Computed values

According to DFT (r2SCAN), a neutral Ca-on-Ba antisite in BaCa2Au2 in Cmc21 (30-atom cell) has a D(E) averaged from about 0.4 eV below to about 0.4 eV above EF of 0.645 states/eV per atom.

At the HISS level, Sc3ZnAl2 in P4/mmm shows a D(E) averaged from about 0.4 eV below to about 0.4 eV above EF of 0.374 states/eV per atom.

According to MS-B86bl, a neutral P vacancy (next to 1 Ga and 3 In) in In2Ga4P3Sb3 in P3m1, No. 156 (relative to the pure elements, supercell of 48 atoms) (remark: doubtful: it includes the strain energy of another functional's geometry) has an E_f of 2.27 eV.

At the hybrid DFT (HSE06) level, a neutral Y vacancy in yttrium lutetium scandium oxide Y2LuScO6 in P-6m2, No. 187 (relative to the pure elements, supercell of 30 atoms) (remark: doubtful: it includes the strain energy of another functional's geometry) shows an E_f of 14.77 eV.

According to EAM (force field), TiAl3Cu intermetallic in Cm, No. 8 has a K0 of 77 GPa.

At the rev-vdW-DF2 level, Co2Pd3Ni2 intermetallic in R3m, No. 160 shows a D(E) averaged from about 0.4 eV below to about 0.4 eV above EF of 1.292 states/eV per atom, a spin polarization near EF of -60.68 % and a largest local spin magnetic moment μ_spin of 1.895 Bohr magnetons.

According to HSEsol, a neutral Hf-on-Ni antisite in HfTiNi2Ge4 in P4mm (32-atom cell) has a D(E) averaged from about 0.4 eV below to about 0.4 eV above EF of 0.401 states/eV per atom.

At the r2SCAN+D3(BJ) level, a 2D form of VPtS2Se2 in C2/m, No. 12 (thickness of 2 layers) shows a cleaving energy of 0.50 J m⁻².

At the DFT (r2SCAN) level, Bi substituting for Ca in CaPdF4 in I4/mcm (1 in 4) shows an a of 5.546 angstrom, a lattice constant c of 10.76 angstrom, a ⟨dNN⟩ (dopant site, 8-fold coordination) of 2.358 angstrom and an atomic volume change ΔΩ/Ω0 of 2.831 %.

According to LDA+U, a Sc substitutional on vanadium in Li3VOF5 in P1, No. 1 (1/4 substitution) has a calculated energy gap between occupied and unoccupied states of 0.000 eV.

According to DFT-PBEsol, the (001) surface of Ca4IrPt in C2/c (5.2 Å film) has a work function Φ of 2.47 eV.

At the HSE06+D3(BJ) level, a neutral In vacancy (site 4 of 5) in In5Ga3Se5S3 in P3m1, No. 156 (relative to the pure elements, supercell of 48 atoms) (remark: doubtful: it includes the strain energy of another functional's geometry) shows an E_f of 4.15 eV.

At the SevenNet-l3i5 (machine-learned potential) level, Ta10CoIr intermetallic in C2/m, No. 12 shows an isotropic aggregate VS of 1.490 km s⁻¹ and a Debye temperature from elastic constants of 194.3 K.

According to DFT-PBEsol, neutral Pt on the Si site in platinum gallium silicide PtGaSi in P4/nmm, No. 129 (relative to the pure elements, supercell of 24 atoms) has an E_f of 1.20 eV.

According to hybrid DFT (HSE06), a Rh substitutional on Ti in rhombohedral BTO (1/7 substitution) has a calculated largest eigenvalue gap in the neighborhood of the Fermi level of 1.589 eV, a calculated energy gap between occupied and unoccupied states of 1.277 eV, a total magnetic moment per cell of 1 Bohr magnetons and a largest local spin magnetic moment μ_spin of 0.662 Bohr magnetons. As measured, BaTiO3 (P4mm) has a band gap of 3.3 eV (n-type).

At the hybrid DFT (HSE06) level, a Fe substitutional on Mn in Mn3Al10 intermetallic in P63/mmc, No. 194 (1/6 substitution) (remark: doubtful: it includes the strain energy of another functional's geometry) shows a substitutional energy of -0.60 eV.

At the DFT-PBEsol level, Ga4Al2PBi5 in R3, No. 146 shows a D(E) averaged from about 0.4 eV below to about 0.4 eV above EF of 0.104 states/eV per atom.

At the PBEsol+DMFT level, ScFe4Al8 intermetallic in I4/mmm, No. 139 shows a maximum PM-phase persistent d-shell moment of 0.941 Bohr magnetons and a largest instantaneous d-shell magnetic moment of 1.896 Bohr magnetons.

At the hybrid DFT (HSE06) level, a (10-11)-oriented surface of Ta6Ru7 intermetallic in R-3m, No. 166 (t_film = 13.1 Å) shows a D(E) averaged from about 0.2 eV below to about 0.2 eV above EF of 0.626 states/eV per atom.

At the MACE-MPA-0 (machine-learned potential) level, Cs2CdNiF6 in Fm-3m (remark: not the ground state) shows a volume of 17.1 Å³/atom.

At the r2SCAN+rVV10 level, a neutral native O interstitial in NiCO5 in P1, No. 1 (35-atom supercell) shows a largest host-atom relaxation distance of 1.153 angstrom.

At the DFT-PBEsol level, a Mg substitutional on Zn in copper zinc oxide Cu6ZnO8 in Fm-3m, No. 225 (1/4 substitution) shows a substitutional energy of -2.93 eV.

At the hybrid DFT (HSE06) level, a Ca substitutional on Mg in MgRh2 intermetallic in Fd-3m, No. 227 (1/8 substitution) shows a substitutional energy of -0.39 eV.

At the DD-RSH-CAM level, the strontium tin fluoride SrSnF6 in R-3, No. 148 shows a calculated largest eigenvalue gap in the neighborhood of the Fermi level of 13.60 eV and a calculated energy gap between occupied and unoccupied states of 13.60 eV.